DD-RSH-CAM gives Ir substituting for Co in CoAsO4 (Pnc2) (1 in 4) a theoretical widest gap near the Fermi level of 2.641 eV and a theoretical gap between filled and empty levels of 2.641 eV.

r2SCAN+D3(BJ)-ATM gives Hf substituting for Pt in PtIn2 (Fm-3m) (1 in 8) a density of states within about 0.4 eV of the Fermi level of 0.396 states/eV per atom.

r²SCAN predicts that a neutral S-site vacancy (4-fold site) in S4 Sc3 (No. 139) (cell size N_atoms = 35) has a mean outward shift of the defect site's first shell of neighbours of 0.255 Å and a largest shift of a host atom of 0.313 Å.

MACE-MPA-0 (machine-learned potential) gives Mo2 Ni3 Pt6 W1 (No. 65) a volume of 14.5 Å³ per atom.

HSE predicts that Al2 Ga1 P6 Sc3 (No. 21) has a theoretical band gap of 0.60 eV.

r²SCAN gives Ag-site Pb (site 3 of 4) in Ag7 Al1 (No. 47) (1 in every 28 substituted) a lattice constant a of 2.921 Å, a lattice constant b of 5.823 Å, a lattice constant c of 8.162 Å, a mean distance from the doped site to its 12 nearest neighbours of 2.986 Å and a change in volume per atom of 2.037 %.

GGA-PBEsol gives the (001) face of Mo1 Ni2 (No. 139) (5.4 Å thick film) a work function of 4.19 eV.

HISS+SOC predicts that the (010) face of dimolybdenum carbide (No. 58) (7.8 Å thick film) (remark: doubtful: it includes the strain energy of another functional's geometry) has a surface energy of 3.40 J/m².

r²SCAN predicts that Ag-site Pb in Ag2 F6 Ir1 (No. 162) (doped with 16.7% lead) (remark: doubtful: the cells may differ in a second way, such as a distortion that only some of them made, so their differences needn't come from the stated change) has a density of states within about 0.4 eV of the Fermi level of 0.365 states/eV per atom and a spin polarisation near the Fermi level of -66.07 %.

mBEEF gives Sb-site Bi in Cu2 Pd5 Sb1 (No. 69) (1 in every 4 substituted) a density of states within about 0.4 eV of the Fermi level of 0.511 states/eV per atom.

r2SCAN+rVV10 predicts that the (010) face of F6 Mn2 Sr1 (No. 12) (4.1 Å thick film) (remark: not the ground state) has an electron affinity of 2.36 eV.

r²SCAN predicts that Fe-site Sn in cubic perovskite BaFeO3 (1 in every 8 substituted) has a density of states within about 0.4 eV of the Fermi level of 0.151 states/eV per atom, a spin polarisation near the Fermi level of 38.10 %, a net spin moment of the cell of 28 μB and a largest spin moment on one atom of 3.560 μB.

N12 predicts that C2 La1 Mn1 Ru1 (No. 119) has a density of states within about 0.4 eV of the Fermi level of 0.738 states/eV per atom, a spin polarisation near the Fermi level of -23.99 % and a largest spin moment on one atom of 1.403 μB.

GGA-PBEsol gives Se4 Zr5 (No. 87) (remark: without LO-TO splitting) a top optical phonon of 237 cm⁻¹.

r²SCAN predicts that the (010) face of Ga2 S1 Se2 (No. 8) (5.6 Å thick film) has an electron affinity of 4.00 eV.

r²SCAN predicts that ScPt2Si2 (P4/nmm) has a density of states within about 0.4 eV of the Fermi level of 0.443 states/eV per atom.

HSE gives Ag2 B1 In1 S4 (No. 82) a lattice constant a of 5.672 Å, a lattice constant c of 10.10 Å, a density of 4.801 g/cm³, a mean distance to the nearest neighbour of 2.165 Å and a shortest distance between two atoms of 1.936 Å.

GGA-PBEsol predicts that the (110) face of Fe1 Ir4 Ru1 (No. 47) (8.7 Å thick film) has a density of states within about 0.2 eV of the Fermi level of 1.178 states/eV per atom, a spin polarisation near the Fermi level of -9.12 % and a largest spin moment on one atom of 2.728 μB.

r²SCAN predicts that the (010) surface of HfCoSi (Pnma) (7.6 Å film) has a density of states within about 0.2 eV of the Fermi level of 0.659 states/eV per atom.

GGA-PBEsol gives Au-site Pt (5-fold site) in Au3 In4 La1 (No. 123) (1 in every 12 substituted) a substitution energy of -0.41 eV.

r²SCAN predicts that As1 Hg1 Pd5 (No. 123) has a lattice constant a of 4.022 Å and a lattice constant c of 7.054 Å.

HSE predicts that Y5AsSb4 (I4/mmm) (remark: doubtful: it includes the strain energy of another functional's geometry) has an energy of formation of -1.47 eV per atom.

SCAN+rVV10 predicts that a neutral Ir-on-Hf antisite defect (next to 8 Zn) in Hf4 Ir1 Zn3 (No. 47) (relative to the pure elements, supercell of 32 atoms) (remark: doubtful: it includes the strain energy of another functional's geometry) has a defect formation energy of 1.14 eV.

optB88-vdW gives Pt-site Ni in Ir3 Pt1 (No. 123) (1 in every 8 substituted) a density of states within about 0.4 eV of the Fermi level of 1.105 states/eV per atom.